Computed values

Calculations on ordered Ba0.5Sr0.5CuO2 [I4/mmm] with GGA-PBE yield a heat of formation of -1.62 eV atom⁻¹.